Simulation summary

When a cubic Si(111)/rhombohedral MgTiO₃(0001) stack is calculated with r²SCAN+rVV10, the shortest distance across the interface is 1.65 angstrom.